We ran DFT (PBEsol) on SnGeSi8C10 [Pm] (+5.4% shear strain between [001] and [010]) and found that its mean distance to the nearest neighbour is 1.896 Å, its shortest distance from C to its first shell of neighbours is 1.852 Å and its longest distance from C to its first shell of neighbours is 2.138 Å.

When NiCoO2 [R-3m] (on the lattice of PdCoO2) is calculated with DFT (PBEsol), the mean distance to the nearest neighbour is 1.909 Å and the mean distance from the Ni site to its 2 nearest neighbours is 1.903 Å.

We ran DFT (PBE) on an ultrathin sheet of NbS₂ (εyy = +3%, other strain components zero, y in-plane and ⊥ shortest lattice vector) and found that its mean distance to the nearest neighbour is 2.489 Å, its height between the outermost atoms is 3.091 Å, its shortest distance from S to its first shell of neighbours is 2.489 Å and its longest distance from S to its first shell of neighbours is 2.507 Å.

When Ti₂AlN₃ [P6₃mc, no. 186] (at the lattice parameters of In₂AlN₃) is calculated with DFT (PBE), the mean distance to the nearest neighbour is 2.075 Å and the mean distance from the Ti site to its 4 nearest neighbours is 2.114 Å.

We ran DFT (PBEsol) on thortveitite-type In₂Si₂O₇ ([100] axis strained by +2.4%, remaining dimensions unchanged) and found that its mean distance to the nearest neighbour is 1.732 Å, its shortest distance from Si to its first shell of neighbours is 1.630 Å and its longest distance from Si to its first shell of neighbours is 1.650 Å.

When NbWCO [Pmma] (on the lattice of NbWCN) is calculated with r2SCAN meta-GGA, the mean distance to the nearest neighbour is 2.098 Å and the mean distance from the O site to its 6 nearest neighbours is 2.262 Å.

We ran r2SCAN meta-GGA on Sc₃GaAlN₅ [I4mm, no. 107] ((001) biaxial strain, ε∥ = +1.5%, ε⊥ = 0) and found that its mean distance to the nearest neighbour is 2.123 Å, its shortest distance from Al to its first shell of neighbours is 2.072 Å and its longest distance from Al to its first shell of neighbours is 2.233 Å.

When CuAlSe₂ [Amm2, no. 38] ((001) biaxial strain, ε∥ = +2%, ε⊥ = 0) is calculated with rev-vdW-DF2, the mean distance to the nearest neighbour is 2.516 Å, the shortest distance from Al to its first shell of neighbours is 2.417 Å and the longest distance from Al to its first shell of neighbours is 2.652 Å.

When AlBNAs [P6̄m2, no. 187] (at the lattice parameters of AlBNP) is calculated with r²SCAN+D3(BJ), the mean distance to the nearest neighbour is 1.819 Å and the mean distance from the As site to its 3 nearest neighbours is 1.819 Å.

When TiCoGa₅ [P4/mmm, no. 123] ([001] axis strained by +2%, remaining dimensions unchanged) is calculated with DFT (PBE), the mean distance to the nearest neighbour is 2.555 Å, the shortest distance from Ga to its first shell of neighbours is 2.442 Å and the longest distance from Ga to its first shell of neighbours is 2.884 Å.

We ran DFT (PBEsol) on Fe₂CoPtB₄ [Pm, no. 6] (at the lattice parameters of Fe₂CoNiB₄) and found that its mean distance to the nearest neighbour is 1.927 Å and its mean distance from the Pt site to its 7 nearest neighbours is 2.188 Å.

We ran DFT (PBEsol) on Fe₃Si [Fm3̄m, no. 225] (at the lattice parameters of Fe₃Ga) and found that its mean distance to the nearest neighbour is 2.467 Å and its mean distance from the Si site to its 8 nearest neighbours is 2.467 Å.

When Sr2ZrNbO6 [P4/mmm] (on the lattice of Sr2ZrMnO6) is calculated with DFT (PBE), the mean distance to the nearest neighbour is 2.162 Å and the mean distance from the Nb site to its 6 nearest neighbours is 2.001 Å.

We ran DFT (PBEsol) on Li7NbO6 [R3] (+2% biaxial strain in the (0001) plane, other dimensions held) and found that its mean distance to the nearest neighbour is 1.950 Å, its shortest distance from Nb to its first shell of neighbours is 1.986 Å and its longest distance from Nb to its first shell of neighbours is 2.046 Å.

We ran DFT (PBE) on ordered In₀.₅Ga₀.₅P [P4̄m2, no. 115] (at the lattice parameters of InGaAs₂) and found that its mean distance to the nearest neighbour is 2.555 Å and its mean distance from the P site to its 4 nearest neighbours is 2.587 Å.

We ran DFT (PBEsol) on Sc2InN3 [C2/m] (+3% shear strain between [010] and [100]) and found that its mean distance to the nearest neighbour is 2.236 Å, its shortest distance from N to its first shell of neighbours is 2.194 Å and its longest distance from N to its first shell of neighbours is 2.340 Å.

We ran DFT (PBE) on an ultrathin sheet of ScBiSe₂Te and found that its mean distance to the nearest neighbour is 2.851 Å, its height between the outermost atoms is 6.775 Å, its lattice constant a is 4.109 Å and its mean distance from the Bi site to its 6 nearest neighbours is 3.062 Å.

When ordered AlSb₀.₂₅P₀.₇₅ [P4̄3m, no. 215] (at the lattice parameters of Al₄AsP₃) is calculated with DFT (PBEsol), the mean distance to the nearest neighbour is 2.372 Å and the mean distance from the Sb site to its 4 nearest neighbours is 2.527 Å.

When AgBiOTe [P4/nmm, no. 129] (shear strain of +3.38% between the [100] and [001] directions) is calculated with DFT (PBEsol), the mean distance to the nearest neighbour is 2.591 Å, the shortest distance from O to its first shell of neighbours is 2.350 Å and the longest distance from O to its first shell of neighbours is 2.374 Å.

When Mo₂RuCuAl₈ [Pmm2, no. 25] ((001) biaxial strain, ε∥ = +2%, ε⊥ = 0) is calculated with r2SCAN meta-GGA, the mean distance to the nearest neighbour is 2.597 Å, the shortest distance from Ru to its first shell of neighbours is 2.499 Å and the longest distance from Ru to its first shell of neighbours is 2.837 Å.

When Na4MgTe2Cl2 [I4/mmm] (-2.25% uniaxial strain along [110], other dimensions held) is calculated with DFT (PBE), the mean distance to the nearest neighbour is 2.779 Å, the shortest distance from Cl to its first shell of neighbours is 2.591 Å and the longest distance from Cl to its first shell of neighbours is 2.955 Å.

When ScGaO₃ [R3c, no. 161] ([0001] axis strained by -3%, remaining dimensions unchanged) is calculated with DFT (PBEsol), the mean distance to the nearest neighbour is 1.948 Å, the shortest distance from Ga to its first shell of neighbours is 1.923 Å and the longest distance from Ga to its first shell of neighbours is 2.070 Å.

We ran DFT (PBEsol) on NbWMo [P3m1, no. 156] ((0001) biaxial strain, ε∥ = -3%, ε⊥ = 0) and found that its mean distance to the nearest neighbour is 2.670 Å, its shortest distance from Mo to its first shell of neighbours is 2.670 Å and its longest distance from Mo to its first shell of neighbours is 2.761 Å.

When Cd₂PI [R3m, no. 160] ((0001) biaxial strain, ε∥ = +1.5%, ε⊥ = 0) is calculated with DFT (PBEsol), the mean distance to the nearest neighbour is 2.600 Å, the shortest distance from P to its first shell of neighbours is 2.440 Å and the longest distance from P to its first shell of neighbours is 2.546 Å.

When an ultrathin sheet of GeSc₂Se₂Te₂ is calculated with rVV10, the mean distance to the nearest neighbour is 2.764 Å, the height between the outermost atoms is 10.94 Å, the lattice constant a is 4.013 Å and the mean distance from the Sc site to its 6 nearest neighbours is 2.894 Å.

We ran DFT (PBE) on an ultrathin sheet of TiZrSe₂Te₂ and found that its mean distance to the nearest neighbour is 2.681 Å, its height between the outermost atoms is 3.755 Å, its lattice constant a is 3.713 Å, its lattice constant b is 6.533 Å and its mean distance from the Ti site to its 6 nearest neighbours is 2.666 Å.

We ran r2SCAN meta-GGA on HfZr₅N₆ [P6̄m2, no. 187] ((101̄0) biaxial strain, ε∥ = +2%, ε⊥ = 0) and found that its mean distance to the nearest neighbour is 2.296 Å, its shortest distance from Zr to its first shell of neighbours is 2.301 Å and its longest distance from Zr to its first shell of neighbours is 2.346 Å.

When ZrTi2VSi4 [Pmmm] (+4.5% shear strain between [100] and [010]) is calculated with DFT (PBEsol), the mean distance to the nearest neighbour is 2.570 Å, the shortest distance from Ti to its first shell of neighbours is 2.525 Å and the longest distance from Ti to its first shell of neighbours is 2.942 Å.

We ran DFT (PBE) on Fe [I4/mmm] (+2% biaxial strain in the (001) plane, other dimensions held) and found that its mean distance to the nearest neighbour is 2.467 Å, its shortest distance from Fe to its first shell of neighbours is 2.467 Å and its longest distance from Fe to its first shell of neighbours is 2.536 Å.

We ran r2SCAN meta-GGA on HfWCSi [R3m, no. 160] ((0001) biaxial strain, ε∥ = +1.6%, ε⊥ = 0) and found that its mean distance to the nearest neighbour is 2.310 Å, its shortest distance from W to its first shell of neighbours is 2.182 Å and its longest distance from W to its first shell of neighbours is 2.182 Å.

When Cd₂Sn₂SSe₃ [R3m, no. 160] ((101̄0) biaxial strain, ε∥ = +2%, ε⊥ = 0) is calculated with DFT-LDA, the mean distance to the nearest neighbour is 2.818 Å, the shortest distance from Cd to its first shell of neighbours is 2.723 Å and the longest distance from Cd to its first shell of neighbours is 2.869 Å.

We ran DFT (PBE) on an ultrathin sheet of BAs and found that its mean distance to the nearest neighbour is 1.958 Å, its height between the outermost atoms is 0.000 Å, its lattice constant a is 3.391 Å and its mean distance from the As site to its 3 nearest neighbours is 1.958 Å.